Simulation summary

Task: estimate the DFT-PBEsol result for Au3InSb in P2/m.
Answer: mean atomic volume 21.6 Å3/atom